Computed values

compound, space group, method, net magnetization [Bohr magnetons per atom]
orthorhombic BaZnGe, Pnma, DFT (r2SCAN), 0.00
Sn3Ge2Br8, P-3m1, r2SCAN+rVV10, 0.00
Li2NiAs, P4/nmm, DFT (r2SCAN), 0.00
monoclinic TlAl2SbO6, C2/m, r2SCAN+rVV10, 0.00
BiB2AsO6, P21, hybrid DFT (HSE06), 0.00
cubic LiNi2Si, Fm-3m, DFT (r2SCAN), 0.00
orthorhombic FeF4, Cmmm, DFT (r2SCAN), 0.80
orthorhombic Ca2Pd4GeSb, Pmn2_1, DFT (r2SCAN), 0.00
SrRh3Be2, P6/mmm, DFT (r2SCAN), 0.00
U2V, P6/mmm, DFT (PBE), 0.00
orthorhombic RbTl4Cl5, Cmcm, r2SCAN+rVV10, 0.00
orthorhombic Nb3O6N, Imm2, DFT (r2SCAN), 0.00
tetragonal BeCoO2, I-42d, DFT (r2SCAN), 0.00
Mg2FeMoO6, P1, r2SCAN+U, 0.00
hexagonal ScCoNi2, P6_3/mmc, DFT (r2SCAN), 0.44
monoclinic Cu2Mn3O8, C2/m, DFT (r2SCAN), 0.00